Computed values

Q: What does DFT (r2SCAN) give for AuGeTe [Pmn21]?
A: The mass per unit volume is 8.22 g/cm^3, the energy above the convex hull of competing phases is 34 meV/atom, the cohesive energy of the solid is 3.23 eV/atom and the Fermi-level density of states is 0.33 per eV per atom.

Q: What does HSE06+D3 give for AuSb4Te7 [P-3m1]?
A: The mass per unit volume is 7.58 g/cm^3 and the energy above the convex hull of competing phases is 20 meV/atom.